First-principles data

MgCdZnO$_3$ [No. 156], neutral oxygen vacancy (V$_{\mathrm{O}}$) (next to 1 Mg and 3 Zn), pure-element reservoirs, 24-atom supercell; PBE; defect formation energy: 4.4 eV
LiAg$_2$Cd [No. 225]; PET-OMat-S (machine-learned potential); volume: 18 Å³/atom
(100) ordered Hf$_{0.5}$Ti$_{0.5}$Si surface [No. 31], slab thickness = 5.5 Å; r²SCAN; work function: 4.0 eV
GaAlSb2 [P3m1]; PBE; volume: 30 Å³/atom
(11$\bar{2}$0) VSiC$_2$ surface [No. 156], slab thickness = 7.8 Å; PBEsol; surface energy: 2.4 J/m2
ordered Hf$_{0.5}$Zr$_{0.5}$S$_2$ [No. 164], neutral sulfur interstitial (S$_{\mathrm{i}}$), supercell size: 36 atoms; PBE+D3(BJ); calculated widest gap near the Fermi level: 0.347 eV; calculated gap between filled and empty levels: 0.347 eV
(11$\bar{2}$0) PbS surface [No. 186], slab thickness = 8.2 Å; revPBE; calculated band gap: 1.2 eV; vs experiment: bulk PbS (phase not stated): band gap 0.4 eV (195 K)
(111) fluorite CdF$_2$ surface [No. 225], slab thickness = 19.0 Å; PBE; electron affinity: 5.3 eV; vs experiment: CdF2 (fluorite, Fm-3m): electron affinity 4 eV (single crystal, photoemission yield)
NbWS$_2$Se$_2$ [No. 6]; SCAN (remark: doubtful: it includes the strain energy of another functional's geometry); energy of formation: -0.8 eV/atom
TiSiC2 [R3m], (11-20) surface, 9.6 Å film; HSE03; calculated band gap: 1.3 eV
ordered Cs$_{0.75}$Rb$_{0.25}$Cl [No. 65], neutral antisite cesium on the rubidium sublattice (Cs$_{\mathrm{Rb}}$), supercell size: 32 atoms; PBE; mean outward shift of the defect site's first shell of neighbours: 0.053 Å; largest shift of a host atom: 0.053 Å
PbSnBr$_4$, 2D sheet; PBE; electron affinity: 4.3 eV
Cu$_2$NF [No. 115], nitrogen-site carbon (C$_{\mathrm{N}}$), dopant: C, 12.5%; PBEsol; lattice constant a: 2.859 Å; lattice constant c: 5.586 Å; mean distance from the doped site to its 4 nearest neighbours: 1.873 Å; change in volume per atom: -0.335 %
zinc-blende SiGe [F-43m], (110) surface, 21.8 Å film, hydrogen-capped; PBE; ionization energy: 4.4 eV
Ag$_3$Sn [No. 166]; PBEsol; density of states within about 0.4 eV of the Fermi level: 0.309 states/eV per atom; highest zone-centre vibration of the computed cell: 151.5 cm⁻¹
CoAg [No. 166]; SevenNet-l3i5 (machine-learned potential); volume: 15 Å³/atom
(11$\bar{2}$0) NiAs-type PtBi surface, slab thickness = 8.7 Å; LDA; mean distance to the nearest neighbour: 2.729 Å; distance between the film's outermost nuclei: 6.585 Å; shortest distance between two atoms: 2.710 Å
(001) WTiO$_4$ surface [No. 14], slab thickness = 7.4 Å; PBEsol; mean distance to the nearest neighbour: 1.888 Å; distance between the film's outermost nuclei: 6.288 Å; shortest distance between two atoms: 1.824 Å
Be3ZnS2Te2 [R3m]; PBE; elastic constant C13: 30.46 GPa; elastic constant C33: 140.2 GPa; elastic constant C44: 36.83 GPa; Poisson's ratio (Hill average): 0.240; longitudinal speed of sound in a polycrystal: 5.299 km/s; transverse speed of sound in a polycrystal: 3.097 km/s
(010) TaWMo$_2$ surface [No. 35], slab thickness = 6.8 Å; LDA; density of states within about 0.2 eV of the Fermi level: 0.956 states/eV per atom
L12 PdNi$_3$; PBE; volume: 12 Å³/atom
IrPtSi$_2$ [No. 11]; PW91; density of states within about 0.2 eV of the Fermi level: 0.136 states/eV per atom
WNbV$_2$O$_8$ [No. 47]; PBE; net moment: 0.3 μB/atom
zinc-blende CdO, neutral hydrogen interstitial (H$_{\mathrm{i}}$), 32-atom supercell, O-rich conditions; LDA (remark: doubtful: it includes the strain energy of another functional's geometry); defect formation energy: -1.1 eV